Computed values

Formula	System	Method	Remark	C_Q(¹⁷O) [MHz]
amorphous InGaZnO4	O atom (bonded to 2 In, 1 Ga and 1 Zn; 3.85 Å from the defect) at interstitial H (charge -1; as H on metal; nearest metals In at 1.9 Å, Zn at 2.1 Å, Ga at 2.1 Å, Zn at 2.3 Å and In at 3.1 Å)	HSE06 on r2SCAN geometries	such values missed their lab check; a learned potential made the glass; usually not the lowest form at this charge	-3.43